Calculated properties

Calculations on the aqueous conversion of [Sr(C4H4O6)(OH)(H2O)5]⁻ (distorted pentagonal bipyramidal, singlet, ligand bound by 1 carboxyl O, protonated at alcohol O ×2) to [Sr(C4H4O6)(OH)(H2O)3]⁻ (capped trigonal prismatic, singlet, ligand bound by 2 alcohol OH and 1 carboxyl O, protonated at coordinated alcohol O ×2) (balanced by liquid water; ligand, in any protonation state: L-tartrate) with PBE0-D3(BJ)/SMD//B3LYP-D4 with no outer waters (remark: not checked against measurements) yield a standard free energy change ΔG° at 25 °C of 0.3 kJ mol⁻¹.
With ωB97M-V/SMD//B3LYP-D4 with 12 explicit outer waters and a learned potential's vibrations, we obtain for the aqueous conversion of [Zr(C3H3O4)(OH)(H2O)4]²⁺ (pentagonal bipyramidal, singlet, ligand bound by 2 carboxyl O, protonated at carboxyl O) to [Zr(C3H3O4)(OH)(H2O)5]²⁺ (dodecahedral, singlet, ligand bound by 2 carboxyl O, protonated at carboxyl O) (balanced by liquid water; ligand, in any protonation state: malonate) (remark: not checked against measurements; unsure by about 10 kJ/mol) a standard free energy change ΔG° at 25 °C of 11.0 kJ mol⁻¹.
With ωB97M-V/SMD//B3LYP-D4 with 12 explicit outer waters and a learned potential's vibrations, we obtain for the aqueous conversion of [CeF4(OH)(H2O)2]⁻ (pentagonal bipyramidal, singlet) to [CeF4(OH)(H2O)]⁻ (octahedral, singlet) (balanced by liquid water) (remark: not checked against measurements; unsure by about 10 kJ/mol) a standard free energy change ΔG° at 25 °C of 12.0 kJ mol⁻¹.
Calculations on the aqueous conversion of [Pb(C2H5O7P2)(H2O)3]⁻ (roughly square pyramidal, singlet, ligand bound by 2 phosphoryl O, protonated at alcohol O and phosphoryl O) to [Pb(C2H5O7P2)(H2O)]⁻ (seesaw, singlet, ligand bound by 3 phosphoryl O, protonated at alcohol O and phosphoryl O) (balanced by liquid water; ligand, in any protonation state: 1-hydroxyethane-1,1-diphosphonate) with PBE0-D3(BJ)/SMD//B3LYP-D4 with no outer waters (remark: not checked against measurements) yield a standard free energy change ΔG° at 25 °C of -25.0 kJ mol⁻¹.
Calculations on the aqueous conversion of [Sn(C3H2O4)(OH)]⁻ (distorted trigonal pyramidal, singlet, ligand bound by 2 carboxyl O) to [Sn(C3H3O4)(OH)2]⁻ (trigonal pyramidal, singlet, ligand bound by 1 carboxyl O, protonated at carboxyl O) (balanced by liquid water; ligand, in any protonation state: malonate) with PBE0-D3(BJ)/SMD//B3LYP-D4 with no outer waters (remark: not checked against measurements) yield a standard free energy change ΔG° at 25 °C of 28.5 kJ mol⁻¹.
Calculations on the aqueous conversion of [WOF2(OH)2]⁻ (distorted trigonal bipyramidal, doublet) to [WOF2(OH)2(H2O)]⁻ (octahedral, doublet) (balanced by liquid water) with PBE0-D3(BJ)/SMD//B3LYP-D4 with no outer waters (remark: not checked against measurements) yield a standard free energy change ΔG° at 25 °C of 7.5 kJ mol⁻¹.
Calculations on the aqueous conversion of [Ga(C6H19N4)(OH)(H2O)2]³⁺ (octahedral, singlet, ligand bound by 3 amine N, protonated at amine N) to [Ga(C6H19N4)(OH)(H2O)]³⁺ (trigonal bipyramidal, singlet, ligand bound by 3 amine N, protonated at amine N) (balanced by liquid water; ligand, in any protonation state: triethylenetetramine) with r2SCAN-D4/SMD//B3LYP-D4 with no outer waters (remark: not checked against measurements) yield a standard free energy change ΔG° at 25 °C of 17.3 kJ mol⁻¹.
Calculations on the aqueous conversion of [Ba(C2HO4)(H2O)7]⁺ (tricapped trigonal prismatic, singlet, ligand bound by 2 carboxyl O, protonated at carboxyl O) to [Ba(C2HO4)(H2O)8]⁺ (tricapped trigonal prismatic, singlet, ligand bound by 1 carboxyl O, protonated at carboxyl O) (balanced by liquid water; ligand, in any protonation state: oxalate) with LC-ωPBE-D3(BJ)/SMD//B3LYP-D4 with no outer waters (remark: not checked against measurements) yield a standard free energy change ΔG° at 25 °C of 24.5 kJ mol⁻¹.
With ωB97M-V/SMD//B3LYP-D4 with 12 explicit outer waters and a learned potential's vibrations, we obtain for the aqueous conversion of [RuO2(C2H3O2)(OH)(H2O)] (trigonal bipyramidal, triplet, ligand bound by 1 carboxyl O) to [RuO2(C2H3O2)(OH)(H2O)2] (octahedral, singlet, ligand bound by 1 carboxyl O) (balanced by liquid water; ligand, in any protonation state: acetate) (remark: not checked against measurements; unsure by about 10 kJ/mol) a standard free energy change ΔG° at 25 °C of 27.0 kJ mol⁻¹.
With PBE0-D3(BJ)/SMD//B3LYP-D4 with no outer waters, we obtain for the aqueous conversion of [Ga(C3H4N2)2(OH)(H2O)3]²⁺ (octahedral, singlet, ligand bound by 2 ring N, protonated at ring N ×2) to [Ga(C3H4N2)2(OH)(H2O)2]²⁺ (trigonal bipyramidal, singlet, ligand bound by 2 ring N, protonated at ring N ×2) (balanced by liquid water; ligand, in any protonation state: pyrazole) (remark: not checked against measurements) a standard free energy change ΔG° at 25 °C of 8.8 kJ mol⁻¹.
With r2SCAN-D4/SMD//B3LYP-D4 with no outer waters, we obtain for the aqueous conversion of [Zr(C3H2O4)2(OH)(H2O)2]⁻ (pentagonal bipyramidal, singlet, ligand bound by 4 carboxyl O) to [Zr(C3H2O4)(C3H3O4)(OH)2]⁻ (octahedral, singlet, ligand bound by 4 carboxyl O, protonated at carboxyl O) (balanced by liquid water; ligand, in any protonation state: malonate) (remark: not checked against measurements) a standard free energy change ΔG° at 25 °C of 17.6 kJ mol⁻¹.
Calculations on the aqueous conversion of [Ca(C2H7O7P2)(H2O)5]⁺ (distorted pentagonal bipyramidal, singlet, ligand bound by 2 phosphoryl O, protonated at alcohol O and phosphoryl O ×3) to [Ca(C2H7O7P2)(H2O)4]⁺ (octahedral, singlet, ligand bound by 2 phosphoryl O, protonated at alcohol O and phosphoryl O ×3) (balanced by liquid water; ligand, in any protonation state: 1-hydroxyethane-1,1-diphosphonate) with PBE0-D3(BJ)/SMD//B3LYP-D4 with no outer waters (remark: not checked against measurements) yield a standard free energy change ΔG° at 25 °C of 3.1 kJ mol⁻¹.
Calculations on the aqueous conversion of [Co(C6H15NO3)(H2O)2]²⁺ (distorted octahedral, quartet, ligand bound by 3 alcohol OH and 1 amine N, protonated at coordinated alcohol O ×3) to [Co(C6H15NO3)(H2O)3]²⁺ (octahedral, quartet, ligand bound by 2 alcohol OH and 1 amine N, protonated at alcohol O and coordinated alcohol O ×2) (balanced by liquid water; ligand, in any protonation state: triethanolamine) with r2SCAN-D4/SMD//B3LYP-D4 with no outer waters (remark: not checked against measurements) yield a standard free energy change ΔG° at 25 °C of 9.4 kJ mol⁻¹.
Calculations on the aqueous conversion of [Sr(C4H4O6)(H2O)6] (dodecahedral, singlet, ligand bound by 2 carboxyl O, protonated at alcohol O ×2) to [Sr(C4H4O6)(H2O)5] (dodecahedral, singlet, ligand bound by 2 alcohol OH and 1 carboxyl O, protonated at coordinated alcohol O ×2) (balanced by liquid water; ligand, in any protonation state: L-tartrate) with LC-ωPBE-D3(BJ)/SMD//B3LYP-D4 with no outer waters (remark: not checked against measurements) yield a standard free energy change ΔG° at 25 °C of -13.2 kJ mol⁻¹.
Calculations on the aqueous conversion of [Ce(C6H5O3)(H2O)6]²⁺ (dodecahedral, doublet, ligand bound by 1 carbonyl O and 1 phenolic O) to [Ce(C6H5O3)(H2O)7]²⁺ (dodecahedral, doublet, ligand bound by 1 phenolic O) (balanced by liquid water; ligand, in any protonation state: maltolate) with LC-ωPBE-D3(BJ)/SMD//B3LYP-D4 with no outer waters (remark: not checked against measurements) yield a standard free energy change ΔG° at 25 °C of 24.6 kJ mol⁻¹.
With LC-ωPBE-D3(BJ)/SMD//B3LYP-D4 with no outer waters, we obtain for the aqueous conversion of [Zr(HPO4)2(OH)(H2O)2]⁻ (pentagonal bipyramidal, singlet, ligand bound by 4 phosphoryl O, protonated at phosphoryl O ×2) to [Zr(HPO4)2(OH)(H2O)3]⁻ (pentagonal bipyramidal, singlet, ligand bound by 3 phosphoryl O, protonated at phosphoryl O ×2) (balanced by liquid water; ligand, in any protonation state: phosphate) (remark: not checked against measurements) a standard free energy change ΔG° at 25 °C of 6.8 kJ mol⁻¹.